First-principles data

[rev-vdW-DF2] the reaction Ru(C2H5)(CO)* → Ru(C2H5)* + CO* on Ru(0001): Ru-C distance in the transition state (breaking bond) = 2.31 Å, magnitude of the transition state's imaginary frequency (rigid slab) = 175 cm-1, net Bader charge on the adsorbate in the transition state = -0.24 e, zero-point correction to the forward barrier = -0.02 eV